| formula | symmetry | system | functional | remark | result |
|---|---|---|---|---|---|
| vacuum-separated HfO2 (011) slab containing 5 cation planes and constructed from the antipolar orthorhombic structure (space group Pbca) | - | indices in the a, b, c = 10.0, 5.2, 5.0 Å setting, adsorbate-free | r2SCAN+rVV10 | not checked against measurements; it may have no barrier to the lower form; only metastable | CN_eff (cation layer 1 from the surface, two-face average) 4.9; CN_eff (cation layer 2 from the surface, two-face average) 6.3; CN_eff (cation layer 3 from the surface, two-face average) 7.1 |
| scission of a ring bond in cyclo[CH(O)CHCHCHCH]*, yielding CHCHCHCHCHO*, on Ir(111) | - | - | rev-vdW-DF2 | not checked against measurements | reaction energy at infinite separation of the adsorbed species -0.13 eV |
| TiCl4 adsorbed on hydroxylated tetragonal SrTiO3(001), SrO-terminated, with 3.3 OH bridging two Sr and 3.3 lattice OH per nm² | - | intact molecule, surface coverage 0.83 nm^-2 | r2SCAN+rVV10 | not checked against measurements; the real surface's reconstruction is left out; the surface is metastable, as it has a lower form; a bond of the surface opens | E_ad (negative values indicate attraction to the surface) -3.71 eV |
| the gas-phase abstraction MoH2Cp2 + CH3 → MoHCp2 + CH4 | - | - | PBE0-D3(BJ)//ωB97X-D3(BJ) | the same calculation in ωB97M-V missed its lab check on activation energies | 298 K activation enthalpy for the doublet channel measured from the separated-reactant asymptote -0.9 kJ mol⁻¹ |
| Si-doped Ge (Fd-3m, 3.12 at.% substitutional Si, 1.4×10²¹ cm⁻³) | - | periodic dopants in the neutral charge state, undoped r2SCAN lattice vectors, spin-orbit effects omitted, bottom of the conduction band taken at L | r²SCAN | not checked against measurements | folding-corrected conduction band slope dE/dk relative to the undoped band's, at the energy one electron per dopant would fill up to 0.99; Bloch spectral weight of the unfolded CB where E_F would lie if each dopant donated one electron 99 %; fraction of conduction-band weight on silicon at the level one electron per dopant would fill to 2.5 %; replaced-atom character of the undoped conduction band at the energy corresponding to a filling of one electron per dopant 3.1 % |
| I/C54-TiSi2(111) (Si-terminated, 15.4 preadsorbed Si/nm²) | - | supercell area of 1.36 nm² | optB88-vdW//rev-vdW-DF2 | the same calculation in rev-vdW-DF2 missed its lab check on clean surfaces; the surface itself rearranges; the layer rearranges into a lower form than its reference; the layer is metastable | adsorption energy, with more negative values meaning stronger binding -2.84 eV; coverage-induced change in adsorption energy from the clean surface (positive if weaker) -0.40 eV |
| cleavage of the CFI2–Cl bond in gas-phase CFClI2 | - | - | CCSD(T)//ωB97X-D3(BJ) | not checked against measurements | 0 K bond dissociation energy 3.09 eV |
| rock salt MgO | - | H_i, q = +1 | r²SCAN | - | H self-force constant along the softest principal axis 4.3 eV/Å²; intermediate principal value of the onsite force-constant tensor Φ_ii of the hydrogen atom 4.3 eV/Å²; on-site IFC of H (stiffest axis) 41.6 eV/Å² |
| amorphous oxide with a metal composition of In:Ga:Zn = 1:3:2 | - | O atom (bonded to 1 In and 2 Ga; 2.91 Å from the defect) at an O vacancy holding two H (charge +2; as one H on metal and a hydroxyl; the missing O was bonded to 2 Ga and 1 Zn; nearest metals Ga at 1.9 Å, Ga at 2.0 Å, Zn at 2.9 Å, Ga at 3.3 Å and Ga at 3.3 Å) | r²SCAN | such values missed their lab check; a learned potential made the glass | oxygen-17 quadrupolar coupling C_Q 5.64 MHz; quadrupolar asymmetry parameter η_Q 0.35 |
| bare amorphous InGaZnO4 | - | F atom (bonded to Si, and to Ga of the surface) of intact adsorbed SiF4, coverage 0.86 per nm² | PBEsol ΔSCF on r2SCAN+rVV10 geometries | its lab check passed, but had no case like this; one small patch, and a learned potential made the glass | E_B(F 1s) (adsorbate-free surface E_vac = 0, calibrated to one experimental line) 691.42 eV |
| gaseous Ag(OMe) | - | - | PBE0-D3(BJ) | - | dipole moment μ 4.21 D; HOMO level -6.22 eV; computed HOMO/LUMO gap, ΔE_H-L 3.43 eV; zero-point correction 105.3 kJ mol⁻¹; S°(298 K) 295 J/(mol K); harmonic ν̃ of the most intense IR band 2940 cm⁻¹ |
| CHF3 over W(110) half covered by a (2×1) O adlayer in threefold hollows | - | intact molecule, surface coverage 0.88 nm^-2 | r2SCAN+rVV10 | not checked against measurements | E_ad (negative values indicate attraction to the surface) -0.33 eV |
| the gas-phase reaction Al(CH3CH(CH3)O)(CH3)2 + HOSiH2OSiH2OH → Al(OSiH2OSiH2OH)(CH3CH(CH3)O)(CH3) + CH4 | - | second reactant: a molecular model of a pair of neighbouring silanols; surface modeled: silica | PBE0-D3(BJ)//ωB97X-D3(BJ) | not checked against measurements; the new group bends back onto the metal, which a surface may not allow | ΔH of reaction at 298 K -227.4 kJ mol⁻¹ |
| the gas-phase dissociation Se(SiMe3)2⁺ → Se(SiMe3)⁺ + SiMe3 | - | - | ωB97M-V//ωB97X-D3(BJ) | not checked against measurements | D(0 K) 4.19 eV |
| 4H-SiC | - | Ni_Si, 4H polytype, charge +1, spin 1/2, on the hexagonal site of Si, about Cs symmetry, nucleus: C with 3 Si at 1.87 to 1.88 Å and 1 Ni at 1.94 Å, 1.94 Å from the atom with the most spin | r2SCAN on HSE06 geometries | in a test radical the isotropic part was over 25% off the all-electron value | ¹³C Fermi contact term a 72.8 MHz; dipolar ¹³C hyperfine coupling constant T (A∥ = a_iso + 2T) 24.9 MHz |
| substitutional defect P_Se in an unsupported 2H-MoSe2 sheet one monolayer thick | - | - | r2SCAN+rVV10 | not checked against measurements | formation energy when neutral (from black P and solid Se) 1.52 eV |
| bixbyite In2O3 | Ia-3 | Na on In's site, in its lowest form at each charge | r²SCAN | not checked against measurements | algebraically smallest eigenvalue of P_ij, the elastic dipole tensor, in the -2 charge state with E_F at the valence-band edge (positive if the crystal expands) 4.7 eV; intermediate principal value of the elastic dipole tensor (positive = expansive) for charge state -2, Fermi level at the VBM 4.7 eV; most positive principal value of the elastic dipole tensor for charge state -2, Fermi level pinned at the VBM (positive for an expansive defect) 6.2 eV |
| CoSi | P2_13, cubic | Rh_Co | GGA-PBEsol | not checked against measurements | formation energy above that of the most favorable Rh site, at the Co-rich extreme where the formation energy of a native defect falls to zero 0.00 eV; formation energy above that of the most favorable Rh site, at the Si-rich extreme where the formation energy of a native defect falls to zero 0.00 eV; relative formation energy of Rh (most stable site = 0) at chemical potentials midway between the two limits 0.00 eV |
| substitutional nitrogen at the O site in the 180° polarization domain wall lying on (100) in Pca2_1 ZrO2 | - | with the tetragonal pattern reversed and the polar layers in register, charge -1, defect at (0.25, 0.75, 0.25) of the non-polar parent's cell, 3-fold O site, one defect per 51 Å² of wall | HSE06 on r2SCAN+rVV10 geometries | not checked against measurements; the wall slides freely from some places; uncorrected for its images' field, which can attract the wall | energy of attraction between the defect and the domain wall (negative if they repel) 0.031 eV |
| LaRh6Ge4 | P-6m2, hexagonal | at the r2SCAN equilibrium geometry | HSE06 | - | ballistic-limit conductance per cross-sectional area, current crossing the (0001) plane 0.393 ×10¹⁵ S/m²; ballistic-limit conductance per cross-sectional area, current crossing the (10-10) plane 0.272 ×10¹⁵ S/m²; ballistic-limit conductance per cross-sectional area, current crossing the (11-20) plane 0.275 ×10¹⁵ S/m²; ballistic-limit conductance per cross-sectional area, current crossing the (10-11) plane 0.353 ×10¹⁵ S/m² |
| Σ51 (117)[1-10] symmetric tilt grain boundary in fluorite CoSi2 | - | - | r²SCAN | not checked against measurements; may depend on the cell's size | grain boundary energy 1.118 J/m^2; excess volume per unit area 0.10 Å |
| surface dissociation step TiNBr2* + * → TiNBr* + Br* on N/Ti-terminated TiN(100) | - | - | RPBE//rev-vdW-DF2 | the saddle has no imaginary mode on a rigid slab | intrinsic activation energy of the surface step, from the adsorbed reactant 1.29 eV |
| ferroelectric LiTaO3 | R3c | S on O's site | HSE06 | a further charge may be stable | most positive thermodynamically stable charge state 4 e; lowest stable charge state 0.00 e |
| AuAl | P21/m | interstitial Al, cell with β = 92° | RPBE + transition-state theory with r2SCAN vibrations | the same calculation in r2SCAN missed its lab check on diffusion in compounds; the barrier is too low for transition-state theory; a lower path may exist | log10 D_d ∥ b (defect diffusivity in cm²/s, T = 300 °C) -4.2 |